Calculated properties

According to r²SCAN, Hg2Ge3S7 (P2) has a volume of 26 Å³/atom.

According to GGA-PBE, BSnTi3 (Pm-3m, cubic) has a volume of 16 Å³/atom.

According to r²SCAN, Ce3Si (Pm-3m, cubic) has a volume of 25 Å³/atom.

According to r²SCAN, CsNaSnO3 (Cmcm) has a volume of 17 Å³/atom.

According to GGA-PBE, La2Cu2Pb (P4/mbm) has a volume of 25 Å³/atom.

At the r2SCAN+D4 level, C2H4O3Se (P-1, triclinic) shows a volume of 11 Å³/atom.

According to r²SCAN, Cu3GdMg2 (P4/mmm, tetragonal) has a volume of 17 Å³/atom.

At the r²SCAN level, FeV2Se4 (C2/m) shows a volume of 19 Å³/atom.